Calculated properties

- Tb4Si2O7S3 in I41/amd: r2SCAN meta-GGA electron effective mass m* 1.60 m_e
- BiAgFr2I6 in Fm-3m: r²SCAN+rVV10 electron effective mass m* 0.22 m_e
- Gd2CN3Br in Cmmm: r2SCAN meta-GGA electron effective mass m* 0.91 m_e
- C6H5AgN2O2S in P21/c: r²SCAN+rVV10 electron effective mass m* 13.00 m_e
- MgEuCs2Sb2 in P-4m2: r²SCAN+rVV10 electron effective mass m* 0.36 m_e
- Rb2AgLuF6 in I4/m: r2SCAN meta-GGA electron effective mass m* 0.55 m_e
- C16H14ClNO3S in P1: r²SCAN+rVV10 electron effective mass m* 7.20 m_e
- Na2AcIrH8 in P-3m1: r2SCAN meta-GGA electron effective mass m* 0.61 m_e
- AgMg2GaTe4 in I-42m: r²SCAN+rVV10 electron effective mass m* 0.24 m_e
- BaB2Se4 in Cccm: r²SCAN+rVV10 electron effective mass m* 0.54 m_e
- Fr2LiH3 in Cmcm: r²SCAN+rVV10 electron effective mass m* 0.66 m_e
- AlInSrTe4 in P4/nbm: r²SCAN+rVV10 electron effective mass m* 0.24 m_e
- NbLi5O5 in C2/m: r2SCAN meta-GGA electron effective mass m* 1.20 m_e
- FrPH4 in Cmcm: r2SCAN meta-GGA electron effective mass m* 0.86 m_e
- Bi2K2CsBr9 in P321: r²SCAN+rVV10 electron effective mass m* 0.44 m_e
- gadolinium pyrogermanate in P-1: r2SCAN meta-GGA electron effective mass m* 0.54 m_e